1. amorphous indium gallium oxide (3:1 In:Ga) with one O replaced by Cl, charge +1, as a chloride ion, with Cl bonded to In at 2.52 Å, In at 2.55 Å, In at 2.78 Å: DFT (r2SCAN) (remark: a learned potential made the glass) highest harmonic wavenumber of the defect's atoms, with the host held 266 cm-1, Bader charge of that Cl -0.66 e
2. interstitial Cl in amorphous Ga-Zn oxide (Ga:Zn = 1:2), charge -1, as a chloride ion, with Cl bonded to Zn at 2.35 Å, Zn at 2.42 Å, Zn at 2.55 Å: DFT (r2SCAN) (remark: a learned potential made the glass) highest harmonic wavenumber of the defect's atoms, with the host held 286 cm-1, Bader charge of that Cl -0.68 e